Calculated properties

* HfZrO4 (P21/m), -0.5% uniaxial strain along [100]: LDA CBM effective mass 0.79 m₀
* WZ GaAs, -0.75% [11-20] uniaxial strain: GW (G₀W₀@PBE) computed energy band gap 1.34 eV [experiment: unstrained GaAs (sphalerite, F-43m): band gap = 1.42 eV (298 K)]
* cubic Cs3Sb (Fm-3m), -2.4% uniaxial strain along [110]: PBE (remark: doubtful) m_h* (harmonic average over directions) 0.630 m₀
* NbTaN2 (Pmm2): PBEsol average DOS within approximately ±0.2 eV of the Fermi level 0.066 states/eV per atom